* amorphous SiO2 with 4.1 OH per nm², MoO2Cl2 adsorbed on a full inhibitor layer of (diethylamino)trimethylsilane (bound by SiMe3(NEt2) + H* → SiC3H9* + C4H11N; 2.8 per nm²), less one molecule per cell,, 1.45 nm² cell: ωB97M-V//r2SCAN+rVV10 (remark: not checked against measurements; one patch of a glass that a learned potential made; the slab has a lower form) adsorption energy for molecular (undissociated) adsorption, negative if favorable -0.61 eV